Relaxed structures from a DFT study of interstitial C near the interface of SiO2 on 4H-SiC(1-100)

They can include metastable forms and reference structures, such as a clean host or a free molecule. Learned potentials proposed many of the starting structures, and made any amorphous part.

A periodic cell (C81H4O69Si112, charge -1, net moment 1 μB), relaxed in r2SCAN:
266
Lattice="12.3112 0 0 0 10.0772 0 -0.1149 0.7693 25.09" pbc="T T T"
C 4.741 7.17 0.042
C 1.565 7.141 0.222
H 3.107 9.992 0.174
Si 1.553 5.239 0.346
C 7.806 7.027 0.325
C 10.766 6.989 0.321
Si 10.8 5.1 0.38
Si 7.776 5.122 0.477
Si 3.08 2.803 1.113
C 6.149 4.546 1.123
Si 0.024 7.719 1.13
Si 3.161 7.67 1.08
Si 6.21 7.742 1.08
Si 0.047 2.624 1.181
Si 6.158 2.68 1.171
C 0.028 4.508 1.203
C 3.057 4.627 1.183
Si 9.283 7.734 1.227
C 3.117 9.564 1.187
C 6.227 9.631 1.167
C 9.256 9.626 1.206
C 12.294 9.598 1.195
Si 9.262 2.657 1.285
C 9.288 4.497 1.288
Si 1.568 0.149 2.032
Si 4.643 0.178 2.018
C 1.589 2.038 2.036
C 4.602 2.074 2.01
Si 7.719 0.163 2.104
Si 10.793 0.153 2.112
C 10.817 2.04 2.113
C 7.695 2.054 2.098
Si 3.095 5.202 2.895
Si 6.117 5.194 2.892
C 0.01 7.073 2.918
C 3.112 7.1 2.9
C 6.176 7.096 2.881
Si 0.021 5.169 2.964
Si 9.259 5.185 3.011
C 9.261 7.084 2.983
Si 1.564 2.682 3.811
Si 4.612 2.686 3.796
Si 7.697 2.688 3.849
C 4.614 4.571 3.828
C 7.68 4.577 3.836
Si 1.565 7.713 3.794
Si 4.636 7.726 3.786
Si 7.702 7.711 3.822
Si 10.803 7.708 3.845
C 1.551 9.601 3.821
C 4.64 9.616 3.81
Si 10.801 2.676 3.864
C 1.557 4.571 3.859
C 10.796 4.563 3.882
C 7.714 9.598 3.861
C 10.789 9.594 3.871
Si 0.025 0.159 4.724
Si 3.092 0.161 4.695
Si 6.165 0.166 4.709
Si 9.25 0.16 4.739
C 0.027 2.054 4.732
C 3.089 2.055 4.71
C 6.154 2.058 4.705
C 9.248 2.058 4.738
Si 1.545 5.202 5.617
Si 4.617 5.205 5.587
Si 7.69 5.206 5.605
Si 10.787 5.204 5.633
C 1.549 7.099 5.599
C 4.63 7.104 5.583
C 7.703 7.099 5.606
C 10.79 7.096 5.626
Si 0.009 2.689 6.495
Si 3.081 2.688 6.473
Si 6.158 2.688 6.465
Si 9.247 2.69 6.504
C 0.002 4.578 6.529
C 3.087 4.577 6.511
C 6.15 4.576 6.484
C 9.24 4.58 6.507
Si 0.012 7.724 6.503
Si 3.091 7.723 6.478
Si 6.165 7.728 6.476
Si 9.245 7.726 6.494
C 0.011 9.612 6.505
C 3.084 9.613 6.483
C 6.167 9.615 6.487
C 9.249 9.614 6.512
C 4.624 2.062 7.339
C 1.538 2.064 7.372
C 7.698 2.067 7.368
C 10.788 2.074 7.409
Si 1.546 10.247 7.374
Si 4.624 10.245 7.353
Si 7.705 10.25 7.373
Si 10.787 10.252 7.393
Si 6.15 5.213 8.244
Si -0.015 5.214 8.297
Si 3.084 5.21 8.287
Si 9.236 5.217 8.277
C -0.004 7.107 8.297
C 3.089 7.105 8.275
C 6.172 7.105 8.253
C 9.241 7.11 8.277
Si 1.521 2.689 9.133
Si 4.624 2.696 9.086
Si 7.692 2.7 9.131
C 7.683 4.587 9.117
Si 4.648 7.723 9.143
C 4.627 9.606 9.125
Si 10.781 2.706 9.192
C 1.523 4.578 9.165
C 4.636 4.585 9.182
C 10.755 4.597 9.228
Si 1.544 7.734 9.157
Si 7.703 7.739 9.153
Si 10.761 7.74 9.184
C 1.534 9.621 9.158
C 7.707 9.625 9.15
C 10.783 9.629 9.174
C 3.086 2.041 9.926
C 6.138 2.064 9.974
C 9.224 2.076 10.035
Si 3.093 10.221 10.005
Si 6.155 10.257 9.998
Si 9.243 10.269 10.044
C 0.015 2.091 10.112
Si 0.002 10.264 10.071
Si 1.511 5.231 10.922
Si 7.668 5.231 10.86
C 1.544 7.122 10.94
C 4.686 7.109 10.934
C 7.704 7.13 10.941
Si 4.671 5.216 10.989
Si 10.739 5.255 11.029
C 10.736 7.147 10.998
Si 3.065 2.7 11.619
Si 6.091 2.675 11.726
Si 9.231 2.689 11.805
C 3.058 4.587 11.757
C 9.139 4.565 11.8
Si 3.133 7.696 11.779
Si -0.007 7.761 11.811
Si 6.194 7.798 11.827
C 3.1 9.567 11.789
C 6.159 9.673 11.769
C 9.241 9.692 11.834
Si 0.01 2.755 11.923
C 6.225 4.548 11.875
C -0.019 4.648 11.926
Si 9.199 7.815 11.873
C -0.003 9.624 11.86
C 1.634 2.052 12.641
C 4.538 2.089 12.612
C 7.626 2.118 12.646
Si 1.58 10.228 12.645
C 10.761 2.089 12.714
Si 4.611 10.275 12.659
Si 7.671 10.329 12.672
Si 10.783 10.294 12.769
O 8.704 4.942 13.175
O 3.302 6.928 13.239
O -0.052 7.103 13.317
Si 7.158 4.448 13.548
Si 3.004 5.338 13.458
O 6.399 7.484 13.456
O 8.995 7.56 13.506
Si 0.098 5.501 13.606
H 10.698 2.467 13.744
O 7.323 2.832 13.903
O 2.137 2.503 13.954
Si 3.777 2.776 14.142
H 4.636 9.814 14.064
O 1.576 5.248 14.202
O 1.684 9.702 14.161
O 7.63 9.716 14.186
O 4.011 4.406 14.34
Si 7.67 8.086 14.322
O 10.836 9.832 14.337
O 11.377 5.054 14.759
O 6.626 5.114 14.892
O 4.193 2.121 15.534
Si 1.738 9.05 15.621
O 2.783 7.811 15.713
O 7.643 7.808 15.91
Si 11.18 9.448 15.873
O 0.229 8.564 15.972
Si 11.262 4.72 16.337
Si 6.053 5.22 16.402
O 10.906 3.148 16.496
O 5.031 6.484 16.457
O 9.946 8.705 16.559
O 2.259 10.229 16.612
O 11.473 0.673 16.76
Si 3.93 7.586 16.847
Si 4.125 2.902 16.955
O 5.399 3.869 17.01
O 10.04 5.559 16.955
O 2.856 3.893 17.12
O 0.364 4.976 17.124
Si 8.494 8.408 17.194
O 4.539 9.089 17.169
O 7.344 5.352 17.314
Si 11.591 2.07 17.493
Si 3.467 10.234 17.696
O 0.821 2.477 17.757
O 7.762 9.732 17.825
Si 1.428 3.978 17.862
O 4.087 1.634 17.974
Si 8.771 5.626 17.964
O 3.122 7.142 18.183
O 8.672 7.228 18.316
O 10.888 2.099 18.936
O 8.957 4.441 19.062
O 2.841 9.677 19.081
O 1.658 4.4 19.398
Si 7.892 10.333 19.363
Si 3.05 8.115 19.488
O 7.78 1.915 19.575
O 9.413 9.84 19.658
O 4.503 8.032 20.142
Si 8.423 3.358 20.185
O 1.789 7.651 20.337
O 6.762 9.535 20.25
Si 11.077 2.187 20.547
O 11.439 8.173 20.507
O 6.73 6.857 20.709
Si 10.432 9.42 20.842
Si 1.033 4.354 20.897
Si 5.923 8.257 20.852
O 0.003 3.112 20.988
O 11.31 0.686 21.12
O 9.692 2.85 21.066
O 7.5 4.313 21.142
O 0.217 5.751 21.115
Si 0.414 7.363 21.121
Si 7.355 5.822 21.816
O 2.249 4.078 21.947
O 9.402 9.047 22.019
O 8.834 6.508 22.181
O 5.539 8.44 22.403
O 0.624 7.903 22.609
Si 9.15 7.848 23.061
O 2.994 8.97 23.082
Si 2.627 4.462 23.484
C 6.479 5.733 23.456
O 3.926 5.431 23.562
Si 1.476 8.775 23.649
Si 4.552 8.973 23.56
O 0.829 10.289 23.694
O 5.027 10.54 23.713
O 10.55 0.821 23.914
O 7.713 0.898 23.883
O 1.343 5.345 23.941
O 10.502 7.983 23.97
O 7.864 8.19 24.012
O 7.64 5.205 24.082
H 10.632 5.407 24.07
Si 12.041 1.014 24.58
Si 6.232 1.117 24.57
Si 9.136 1.183 24.632
O 2.871 3.23 24.553
Si 4.963 6.053 24.712
O -0.057 2.632 24.784
O 6.025 2.724 24.775
O 9.173 2.799 24.868

A periodic cell (C81H4O69Si112, charge -1, net moment 1 μB), relaxed in r2SCAN:
266
Lattice="12.3112 0 0 0 10.0772 0 -0.1149 0.7693 25.09" pbc="T T T"
H 3.054 10.01 0.148
Si 4.569 5.159 0.169
Si 7.637 5.189 0.214
C 4.619 7.101 0.173
C 7.781 7.094 0.195
C 1.499 7.17 0.242
Si 1.484 5.279 0.322
Si 10.765 5.148 0.371
C 10.757 7.041 0.385
Si 6.162 7.786 1.023
Si 3.065 2.783 1.101
C 9.173 4.557 1.147
Si 3.087 7.74 1.112
C 6.167 9.716 1.053
Si 0.011 2.651 1.17
Si 9.201 2.713 1.242
Si 6.134 2.8 1.157
C 0.001 4.538 1.2
C 3.043 4.655 1.189
C 6.131 4.679 1.157
Si 9.227 7.779 1.196
Si 12.3 7.762 1.188
C 3.07 9.621 1.178
C 12.255 9.639 1.197
C 9.212 9.673 1.173
Si 1.528 0.196 2.032
Si 4.618 0.237 1.983
Si 7.664 0.232 2.046
C 1.556 2.084 2.035
C 4.572 2.117 2.023
Si 10.741 0.2 2.095
C 7.675 2.109 2.105
C 10.767 2.092 2.085
Si 9.192 5.23 2.927
Si 3.07 5.253 2.941
Si 6.138 5.282 2.904
C 3.072 7.145 2.916
C 6.164 7.18 2.863
Si -0.012 5.208 2.962
C -0.01 7.111 2.952
C 9.219 7.129 2.952
Si 1.537 2.714 3.813
Si 4.59 2.727 3.795
Si 7.675 2.73 3.843
Si 10.76 2.717 3.843
C 4.606 4.623 3.819
C 7.665 4.623 3.833
C 10.742 4.606 3.833
Si 10.761 7.747 3.836
Si 1.534 7.755 3.82
Si 4.617 7.781 3.778
Si 7.677 7.772 3.809
C 1.521 9.643 3.821
C 4.613 9.664 3.786
C 7.678 9.654 3.823
C 1.531 4.605 3.85
C 10.751 9.635 3.856
Si -0.013 0.197 4.717
Si 3.069 0.204 4.688
Si 6.138 0.209 4.694
Si 9.213 0.206 4.723
C -0.009 2.094 4.719
C 3.061 2.098 4.713
C 6.13 2.101 4.702
C 9.224 2.101 4.741
Si 1.521 5.236 5.619
Si 4.601 5.243 5.587
Si 7.677 5.245 5.598
Si 10.749 5.238 5.605
C 1.525 7.132 5.612
C 4.61 7.142 5.576
C 7.681 7.14 5.595
C 10.757 7.13 5.616
Si -0.021 2.719 6.489
Si 3.055 2.719 6.476
Si 6.138 2.721 6.462
Si 9.225 2.722 6.504
C -0.03 4.609 6.509
C 3.065 4.609 6.508
C 6.133 4.61 6.479
C 9.219 4.612 6.503
Si -0.018 7.754 6.502
Si 3.072 7.756 6.481
Si 6.145 7.762 6.472
Si 9.218 7.76 6.492
C -0.018 9.643 6.501
C 3.061 9.645 6.479
C 6.143 9.649 6.479
C 9.222 9.648 6.503
C 4.601 2.092 7.338
C 1.509 2.092 7.37
C 7.676 2.095 7.367
C 10.765 2.101 7.412
Si 1.52 10.275 7.374
Si 4.601 10.274 7.353
Si 7.681 10.278 7.37
Si 10.761 10.28 7.394
Si 6.132 5.237 8.241
Si 3.063 5.234 8.287
Si 9.219 5.241 8.274
Si 12.271 5.236 8.288
C -0.029 7.13 8.295
C 3.07 7.13 8.277
C 6.153 7.13 8.251
C 9.22 7.135 8.276
Si 1.496 2.708 9.135
Si 4.603 2.715 9.087
Si 7.673 2.719 9.13
C 7.664 4.607 9.113
Si 4.63 7.743 9.146
C 4.605 9.627 9.128
Si 10.762 2.724 9.196
C 1.498 4.598 9.162
C 4.617 4.604 9.18
C 10.737 4.616 9.226
Si 1.522 7.753 9.157
Si 7.683 7.759 9.156
Si 10.739 7.759 9.188
C 1.51 9.64 9.161
C 7.688 9.645 9.15
C 10.763 9.648 9.181
C 3.061 2.056 9.924
C 6.118 2.08 9.972
C 9.205 2.09 10.036
Si 3.068 10.236 10.013
Si 6.137 10.273 10
C -0.006 2.108 10.123
Si -0.017 10.281 10.088
Si 9.223 10.283 10.052
Si 1.489 5.243 10.927
Si 7.654 5.243 10.857
C 1.524 7.134 10.941
C 4.67 7.121 10.938
C 7.686 7.141 10.947
Si 4.653 5.227 10.99
Si 10.724 5.266 11.03
C 10.718 7.159 11.004
Si 3.041 2.706 11.619
Si 6.074 2.682 11.722
Si 9.215 2.692 11.807
C 3.038 4.593 11.757
C 9.126 4.569 11.792
Si 3.116 7.702 11.783
Si -0.024 7.771 11.817
Si 6.178 7.807 11.839
C 3.078 9.574 11.804
C 6.143 9.681 11.772
C 9.224 9.7 11.846
Si -0.01 2.761 11.937
C 6.212 4.556 11.872
C -0.041 4.657 11.942
Si 9.18 7.823 11.884
C -0.017 9.633 11.889
C 4.52 2.094 12.601
C 7.608 2.119 12.645
C 1.616 2.055 12.656
C 10.74 2.091 12.731
Si 1.569 10.229 12.693
Si 4.596 10.281 12.66
Si 7.652 10.33 12.685
Si 10.763 10.294 12.799
O 8.701 4.946 13.168
O 3.286 6.926 13.237
O 12.248 7.113 13.323
Si 7.156 4.449 13.536
Si 2.99 5.335 13.462
O 6.384 7.494 13.47
O 8.976 7.565 13.519
Si 0.082 5.515 13.626
H 10.672 2.48 13.757
O 7.312 2.836 13.9
O 2.124 2.524 13.96
Si 3.768 2.773 14.133
H 4.63 9.824 14.066
O 1.563 5.25 14.21
O 1.703 9.73 14.23
O 7.611 9.717 14.202
O 4.004 4.401 14.339
Si 7.656 8.086 14.349
O 10.805 9.816 14.371
O 11.37 5.107 14.809
O 6.646 5.115 14.883
O 4.197 2.06 15.493
O 2.775 7.735 15.707
Si 1.736 8.987 15.662
O 7.642 7.795 15.941
Si 11.168 9.388 15.896
O 0.214 8.49 15.952
O 11.032 3.064 16.407
Si 11.314 4.66 16.363
Si 6.085 5.147 16.396
O 5.046 6.393 16.451
O 9.934 8.666 16.619
O 11.521 0.589 16.8
Si 3.954 7.511 16.811
O 2.249 10.071 16.767
Si 4.176 2.817 16.924
O 5.465 3.766 16.968
O 2.933 3.84 17.075
O 0.425 4.914 17.134
O 10.085 5.381 17.106
O 4.596 9.007 17.083
O 7.381 5.264 17.305
Si 8.489 8.317 17.266
Si 11.688 2.016 17.455
O 0.922 2.411 17.721
Si 3.564 10.122 17.732
Si 1.516 3.918 17.832
O 4.142 1.55 17.94
Si 8.769 5.486 18.049
O 7.731 9.577 18.005
O 3.176 7.085 18.172
O 8.684 7.103 18.359
O 10.993 2.139 18.899
O 8.84 4.306 19.18
O 3.179 9.552 19.2
O 1.805 4.341 19.359
Si 3.33 7.961 19.533
O 9.569 9.75 19.622
Si 7.982 10.133 19.552
O 7.851 1.72 19.834
O 4.857 7.695 19.99
O 11.711 8.142 20.298
Si 8.535 3.185 20.36
Si 11.274 2.132 20.5
O 2.107 7.551 20.482
O 6.99 9.222 20.527
Si 10.687 9.348 20.721
Si 1.18 4.338 20.854
O 0.182 3.072 20.962
O 0.351 5.728 21.031
Si 6.1 7.896 21.012
O 11.566 10.691 20.982
O 9.899 2.722 21.101
O 7.018 6.557 21.102
Si 0.609 7.329 21.059
O 7.815 4.113 21.508
O 2.385 4.153 21.933
O 9.72 8.968 21.944
Si 7.835 5.617 22.166
O 9.266 6.426 22.335
O 5.358 7.845 22.442
O 0.585 7.905 22.554
Si 9.389 7.889 23.07
O 2.939 8.844 23.1
Si 2.669 4.538 23.485
O 5.219 10.024 23.518
Si 4.479 8.6 23.557
Si 1.41 8.755 23.643
O 7.341 5.546 23.715
O 3.916 5.581 23.697
O 0.802 10.287 23.689
O 7.719 0.934 23.815
O 5.439 2.332 23.779
O 10.531 0.876 23.883
O 1.347 5.404 23.911
O 8.005 8.265 23.882
H 10.706 5.5 24.051
O 10.658 8.124 24.056
Si 6.156 0.959 24.319
O 2.757 3.281 24.547
C 5.627 3.442 24.531
Si 12.017 1.033 24.567
Si 9.111 1.229 24.599
O -0.079 2.653 24.778
O 9.126 2.846 24.827

A periodic cell (C81H4O69Si112), relaxed in r2SCAN:
266
Lattice="12.3112 0 0 0 10.0772 0 -0.1149 0.7693 25.09" pbc="T T T"
Si 4.582 5.269 0.053
C 4.623 7.2 0.119
C 1.507 7.166 0.226
H 3.046 10.03 0.181
Si 7.68 5.161 0.346
Si 1.477 5.269 0.327
C 7.783 7.066 0.262
Si 10.767 5.138 0.382
C 10.755 7.029 0.375
Si 3.027 2.777 1.129
C 6.08 4.559 1.095
Si 3.078 7.75 1.114
Si 6.166 7.765 1.057
Si -0.005 2.646 1.18
Si 6.11 2.687 1.169
C 9.204 4.523 1.202
C 12.303 4.532 1.215
C 3.058 4.668 1.164
Si 12.303 7.75 1.181
Si 9.239 7.765 1.219
C 3.054 9.621 1.201
C 12.25 9.628 1.2
C 6.18 9.652 1.168
C 9.211 9.655 1.195
Si 9.205 2.68 1.26
Si 1.514 0.188 2.049
Si 4.6 0.195 2.028
C 4.558 2.09 2.01
Si 7.677 0.182 2.103
Si 10.744 0.178 2.111
C 1.536 2.08 2.051
C 7.648 2.076 2.09
C 10.761 2.069 2.095
Si 3.061 5.239 2.93
Si 6.109 5.208 2.892
C -0.012 7.097 2.947
C 3.07 7.13 2.91
C 6.158 7.11 2.859
Si 9.206 5.207 2.966
Si 12.295 5.196 2.974
C 9.226 7.104 2.965
Si 1.525 2.703 3.828
Si 4.579 2.703 3.804
Si 7.664 2.702 3.847
C 4.59 4.592 3.817
C 7.654 4.591 3.822
Si 1.532 7.74 3.823
Si 4.613 7.745 3.784
Si 7.674 7.729 3.819
Si 10.767 7.729 3.849
C 1.514 9.627 3.828
C 4.607 9.634 3.81
Si 10.757 2.697 3.856
C 1.528 4.592 3.85
C 10.747 4.585 3.853
C 7.681 9.617 3.856
C 10.751 9.615 3.865
Si -0.014 0.179 4.731
Si 3.06 0.178 4.704
Si 6.134 0.181 4.714
Si 9.216 0.176 4.742
C -0.015 2.076 4.726
C 3.056 2.074 4.709
C 6.121 2.075 4.7
C 9.212 2.074 4.731
Si 1.521 5.221 5.622
Si 4.596 5.221 5.59
Si 7.669 5.221 5.601
Si 10.752 5.22 5.621
C 1.526 7.116 5.61
C 4.609 7.118 5.575
C 7.679 7.113 5.597
C 10.761 7.111 5.621
Si -0.022 2.703 6.496
Si 3.055 2.701 6.479
Si 6.133 2.7 6.467
Si 9.219 2.702 6.504
C -0.026 4.592 6.512
C 3.065 4.591 6.504
C 6.129 4.587 6.475
C 9.214 4.591 6.498
Si -0.015 7.738 6.508
Si 3.071 7.738 6.485
Si 6.144 7.74 6.477
Si 9.219 7.739 6.497
C -0.017 9.626 6.505
C 3.059 9.626 6.484
C 6.142 9.627 6.485
C 9.224 9.627 6.511
C 4.599 2.073 7.336
C 1.51 2.075 7.367
C 7.673 2.076 7.363
C 10.761 2.084 7.406
Si 1.52 10.258 7.379
Si 4.6 10.256 7.359
Si 7.681 10.26 7.376
Si 10.762 10.263 7.4
Si 6.133 5.221 8.242
C 6.155 7.113 8.248
Si -0.035 5.223 8.292
Si 3.067 5.219 8.287
Si 9.218 5.225 8.274
C -0.023 7.116 8.294
C 3.074 7.114 8.273
C 9.223 7.118 8.273
Si 1.501 2.695 9.134
Si 4.605 2.701 9.088
Si 7.673 2.705 9.131
C 7.666 4.592 9.108
Si 4.633 7.729 9.145
C 4.608 9.613 9.127
C 7.69 9.631 9.149
Si 10.762 2.711 9.193
C 1.505 4.585 9.156
C 4.62 4.59 9.175
C 10.739 4.603 9.219
Si 1.528 7.74 9.157
Si 7.686 7.745 9.154
Si 10.744 7.746 9.186
C 1.516 9.627 9.158
C 10.767 9.635 9.178
C 3.065 2.045 9.922
C 6.12 2.067 9.969
C 9.206 2.078 10.029
Si 3.074 10.225 10.012
Si 6.139 10.261 10
Si 9.226 10.272 10.047
C -0.003 2.095 10.112
Si -0.011 10.268 10.081
Si 1.502 5.233 10.918
Si 7.659 5.233 10.855
C 1.534 7.124 10.936
C 4.677 7.111 10.931
C 7.693 7.131 10.937
Si 4.661 5.217 10.987
Si 10.731 5.257 11.024
C 10.726 7.149 10.994
Si 3.05 2.699 11.618
Si 6.079 2.674 11.723
Si 9.221 2.685 11.802
C 3.049 4.586 11.751
C 9.134 4.562 11.787
Si 3.124 7.696 11.779
Si -0.015 7.763 11.81
Si 6.185 7.798 11.829
C 3.087 9.567 11.796
C 6.149 9.672 11.768
C 9.231 9.691 11.834
Si -0.002 2.753 11.927
C 6.218 4.547 11.868
C -0.026 4.647 11.918
Si 9.19 7.815 11.869
C -0.006 9.625 11.873
C 1.623 2.051 12.65
C 4.527 2.087 12.602
C 7.616 2.113 12.641
C 10.748 2.085 12.717
Si 1.578 10.225 12.678
Si 4.603 10.273 12.659
Si 7.661 10.324 12.676
Si 10.774 10.289 12.774
O 8.706 4.937 13.161
O 3.301 6.925 13.234
O -0.056 7.102 13.312
Si 7.162 4.443 13.535
Si 3.008 5.335 13.455
O 6.393 7.48 13.456
O 8.991 7.552 13.5
Si 0.104 5.5 13.595
H 10.681 2.467 13.745
O 7.316 2.829 13.896
O 2.131 2.518 13.955
Si 3.774 2.771 14.134
H 4.635 9.814 14.064
O 1.579 5.249 14.195
O 1.721 9.726 14.21
O 7.624 9.707 14.189
O 4.017 4.4 14.333
Si 7.67 8.076 14.321
O 10.835 9.806 14.336
O 11.392 5.041 14.748
O 6.655 5.115 14.882
O 4.202 2.082 15.507
O 2.812 7.766 15.72
Si 1.768 9.011 15.651
O 7.669 7.783 15.91
Si 11.208 9.407 15.861
O 0.251 8.512 15.952
Si 11.319 4.691 16.321
Si 6.096 5.174 16.393
O 10.973 3.116 16.464
O 5.074 6.433 16.457
O 9.977 8.678 16.574
O 11.538 0.634 16.735
O 2.276 10.124 16.728
Si 3.983 7.546 16.83
Si 4.176 2.853 16.932
O 5.461 3.807 16.981
O 10.099 5.524 16.952
O 2.924 3.866 17.09
O 0.422 4.947 17.108
O 4.613 9.045 17.123
Si 8.526 8.359 17.196
O 7.394 5.288 17.305
Si 11.667 2.036 17.449
O 0.893 2.449 17.728
Si 3.562 10.17 17.726
Si 1.499 3.95 17.828
Si 8.823 5.57 17.94
O 7.792 9.666 17.862
O 4.148 1.591 17.955
O 3.212 7.113 18.194
O 8.704 7.168 18.316
O 10.967 2.069 18.897
O 9.029 4.374 19.036
O 3.109 9.608 19.18
O 1.762 4.37 19.365
Si 7.988 10.259 19.387
Si 3.263 8.027 19.535
O 7.877 1.846 19.601
O 9.533 9.796 19.614
O 4.747 7.806 20.127
Si 8.573 3.266 20.158
O 6.91 9.458 20.336
O 2.007 7.599 20.428
O 11.613 8.148 20.376
Si 11.213 2.131 20.497
Si 1.12 4.335 20.849
Si 10.6 9.375 20.75
O 0.111 3.081 20.943
O 9.831 2.766 21.05
O 7.018 6.852 20.992
Si 6.075 8.184 20.958
O 0.315 5.735 21.06
Si 0.552 7.34 21.071
O 11.48 10.709 21.05
O 7.755 4.262 21.195
Si 7.836 5.746 21.859
O 2.29 4.066 21.957
O 9.599 9.008 21.961
O 9.27 6.444 22.263
O 5.524 8.48 22.442
O 0.619 7.893 22.574
Si 9.371 7.884 23.067
O 2.946 8.971 23.09
Si 2.547 4.417 23.513
O 5.898 6.106 23.545
C 7.068 5.728 23.576
Si 1.419 8.787 23.638
Si 4.492 8.96 23.581
O 3.817 5.385 23.747
O 0.773 10.299 23.687
O 4.955 10.533 23.755
O 7.656 0.885 23.877
O 10.5 0.868 23.901
O 1.262 5.316 23.949
O 7.991 8.15 23.922
O 10.647 8.11 24.041
H 10.658 5.48 24.062
Si 11.993 1.032 24.576
Si 6.179 1.125 24.57
Si 9.08 1.206 24.617
O 2.772 3.185 24.588
O -0.1 2.652 24.786
O 5.994 2.744 24.76
O 9.081 2.832 24.834
